## diffusion of the interstitial F along the coincidence interface of tetragonal MoSi2(110) with Ti-terminated TiN(111), domain-matched at 4:9 surface unit cells, 0.1° twist, TiN carrying strains of 0.9% and 0.6%
r²SCAN results
remark: this method missed its lab check; an idealized interface
E_seg relative to the same defect in bulk MoSi₂ (negative = bound): -4.12 eV